compound & system & method & remark & result \\
\hline
the gas-phase reaction SiHMe3 + HF → SiMe3F + H2 & - & PBE0-D3(BJ) & - & 298 K reaction enthalpy -131.3 kJ/mol; reaction entropy at a temperature of 298 K and a pressure of 1 bar -22 J/(mol K) \\
gas-phase conversion of SiH$_2$I$_2$ to SiH$_2$IOCH$_3$ via protonolysis by CH$_3$OH with release of HI & - & ωB97M-V//ωB97X-D3(BJ) & - & ΔH$_r$(T = 298 K) -30.9 kJ/mol; ΔG$_{rxn}$ (100 °C, 1 bar) -28.3 kJ/mol; ΔG$_{rxn}$ (200 °C, 1 bar) -27.5 kJ/mol; ΔG$_{rxn}$ (300 °C, 1 bar) -26.8 kJ/mol; ΔG$_{rxn}$ (400 °C, 1 bar) -26.1 kJ/mol \\
gas-phase reaction ZrCl3(NHMe) → ZrHCl3 + HN=CH2 & - & r²SCAN-D4//PBE0-D3(BJ) & not checked against measurements & 298 K reaction enthalpy 248.9 kJ/mol \\
gas-phase addition Nb((CH3)3CN)(N(CH3)2)3 + SiH4 → NbH(SiH3NC(CH3)3)(N(CH3)2)3 & - & ωB97M-V//ωB97X-D3(BJ) & not checked against measurements & ΔH$_r$(T = 298 K) -11.3 kJ/mol; ΔG$_{rxn}$ (100 °C, 1 bar) 51.5 kJ/mol; ΔG$_{rxn}$ (200 °C, 1 bar) 68.0 kJ/mol; ΔG$_{rxn}$ (300 °C, 1 bar) 84.2 kJ/mol; ΔG$_{rxn}$ (400 °C, 1 bar) 100.2 kJ/mol \\
gas-phase reaction CH3CH2CCH → CH3CHCCH + H & - & CCSD(T)//PBE0-D3(BJ) & not checked against measurements & ΔH$_r$(T = 298 K) 371.4 kJ/mol \\
the gas-phase reaction ZnH(OH) → Zn + H2O & - & CCSD(T)//PBE0-D3(BJ) & not checked against measurements & 298 K reaction enthalpy 33.3 kJ/mol \\
gas-phase reaction HfCpCl3 + Si(NH2)3 → HfCpCl2 + SiCl(NH2)3 & second reactant: a molecular model of a K centre, which is a threefold Si with an unpaired electron; surface modeled: silicon nitride & CCSD(T)//ωB97X-D3(BJ) & not checked against measurements; strong spin-orbit coupling is left out & ΔH$_r$(T = 298 K) -14.3 kJ/mol \\
gas-phase reaction Ti(NHEt)(NMe2)3 → Ti(NH2)(NMe2)3 + C2H4 & - & PBE0-D3(BJ) & not checked against measurements & 298 K reaction enthalpy 84.9 kJ/mol; reaction entropy at a temperature of 298 K and a pressure of 1 bar 167 J/(mol K) \\
gas-phase reaction Sn(OMe)4 + H2O → Sn(OH)(OMe)3 + MeOH & - & CCSD(T)//PBE0-D3(BJ) & not checked against measurements & 298 K reaction enthalpy 0.6 kJ/mol \\
gas-phase reaction TiCl4 + H2 → TiHCl3 + HCl & - & CCSD(T)//PBE0-D3(BJ) & not checked against measurements & 298 K reaction enthalpy 162.2 kJ/mol \\
gas-phase reaction SeH(iBu) → Se + isobutane & - & PBE0-D3(BJ) & not checked against measurements & 298 K reaction enthalpy 160.7 kJ/mol; reaction entropy at a temperature of 298 K and a pressure of 1 bar 108 J/(mol K) \\
gas-phase abstraction Cu(iPr-amd) + OH → Cu(CH3CH(CH3)NC(CH2)NCH(CH3)CH3) + H2O & iPr-amd: N,N'-diisopropylacetamidinate & PBE0-D3(BJ)//ωB97X-D3(BJ) & the same calculation in ωB97M-V missed its lab check on transition metals' reaction enthalpies & ΔH$_r$(T = 298 K) -89.9 kJ/mol \\
the gas-phase reaction HfCp2Cl2 → HfCpCl2 + Cp & - & ωB97M(2)//PBE0-D3(BJ) & not checked against measurements & ΔH$_r$(T = 298 K) 403.8 kJ/mol \\
gas-phase reaction RhHBr2 → RhBr + HBr & - & r²SCAN-D4//PBE0-D3(BJ) & not checked against measurements; a ground state's spin is unsure; spin-orbit coupling is treated only roughly; the program warned about an electronic state & 298 K reaction enthalpy 159.5 kJ/mol \\
gas-phase ligand exchange Al(CH3CH(CH3)O)(CH3)2 + AlCl3 → Al(CH3CH(CH3)O)(CH3)Cl + Al(CH3)Cl2 & - & PBE0-D3(BJ)//ωB97X-D3(BJ) & not checked against measurements & ΔH$_r$(T = 298 K) -30.5 kJ/mol \\
gas-phase reaction CoCp2 + H2 → CoCpH + CpH & - & ωB97M(2)//PBE0-D3(BJ) & not checked against measurements; far from the other functionals; a ground state's spin is unsure & 298 K reaction enthalpy 287.4 kJ/mol \\
gas-phase reaction Si(CH3)3(OC(CH3)(CHC(CH3)(O))) → Si(CH3)3(OC(CH3)(CHCO)) + CH3 & - & ωB97M(2)//PBE0-D3(BJ) & - & ΔH$_r$(T = 298 K) 355.1 kJ/mol \\
gas-phase reaction Al(N(CH3)2)2(dmap) → Al(CH3NCH2CH(CH3)O)(N(CH3)2)2 + CH3 & dmap: 1-dimethylamino-2-propoxide & PBE0-D3(BJ) & not checked against measurements & ΔH$_r$(T = 298 K) 294.0 kJ/mol; entropy change on reaction at a temperature of 298 K and a pressure of 1 bar 184 J/(mol K) \\
gas-phase reaction Ru(C2H5)Cp(CO)2 → Ru(C2H5)Cp(CO) + CO & - & r²SCAN+rVV10//PBE0-D3(BJ) & the same calculation in ωB97M-V missed its lab check & ΔH$_r$(T = 298 K) 174.9 kJ/mol \\
gas-phase reaction cyclo[C(CH3)CH2CH2CH2CH2CH] → cyclo[C(CH3)CHCH2CH2CHCH] + H2 & - & ωB97M-V//PBE0-D3(BJ) & not checked against measurements & ΔH$_r$(T = 298 K) 119.6 kJ/mol \\
gas-phase reaction Ru(C2H5)Cp(CO) + SiH3NHSiH3 → RuH(N(SiH3)2)(C2H5)Cp(CO) & second reactant: a molecular model of an imide bridge; surface modeled: silicon nitride & PW6B95-D3(BJ)//ωB97X-D3(BJ) & not checked against measurements; a species has a lower, rearranged form & ΔH$_r$(T = 298 K) 44.5 kJ/mol \\
the gas-phase reaction V(O)Et3 → V(O)HEt2 + C2H4 & - & CCSD(T)//PBE0-D3(BJ) & not checked against measurements & 298 K reaction enthalpy 105.1 kJ/mol \\
the gas-phase reaction SeH(NMe2) → SeH2 + MeN=CH2 & - & CCSD(T)//PBE0-D3(BJ) & not checked against measurements & 298 K reaction enthalpy 17.1 kJ/mol \\
the gas-phase reaction RuOF2 → RuOF + F & - & r²SCAN-D4//PBE0-D3(BJ) & not checked against measurements; a ground state's spin is unsure & ΔH$_r$(T = 298 K) 445.0 kJ/mol \\